Computed values

## hexagonal TaNbCN (P6_3mc)
DFT-PBE results
electronic DOS in a window of about ±0.2 eV centered on the Fermi energy: 0.304 states/eV per atom

## Pd2GeSi (P21)
DFT-PBEsol results
minimum distance from Ge to its nearest neighbors: 2.611 angstrom
longest Ge–neighbour distance in the first coordination sphere: 3.361 angstrom

## tetragonal Ba2MnFeO6 (P4/mmm), -2.4% uniaxial strain along [100]
revPBE results
electronic DOS in a window of about ±0.2 eV centered on the Fermi energy: 0.306 states/eV per atom
spin polarization around the Fermi energy: 62.82 %
maximum spin magnetic moment on a single atom: 3.008 Bohr magnetons

## monoclinic ordered Ge0.3125Si0.6875 (Pm), +2% biaxial strain in the (010) plane, other dimensions held
PET-OMAD-S (machine-learned potential) results
strain energy: 10.03 meV/atom
average of the two in-plane principal stresses (tension taken as positive): 3.689 GPa

## orthorhombic Pb2TiHfO6 (Amm2), at 6 GPa
SCAN results
calculated band gap: 2.67 eV

## trigonal Ge2SbBiTe5 (P3m1)
HSE06@PBE results
calculated direct gap E_g,dir: 0.681 eV

## tetragonal BaCaMn2Bi4 (P4mm)
DFT-PBEsol results
remark: not the ground state
calculated band gap: 0.00 eV

## trigonal WMo3S4Se4 (P3m1), +1.5% uniaxial strain along [11-20]
GFN1-xTB (tight binding) results
remark: doubtful: it relaxed to a cell whose proportions differ from the given one's by over 8%
strain energy: 1.774 meV/atom
uniaxial stress (tension positive): 2.018 GPa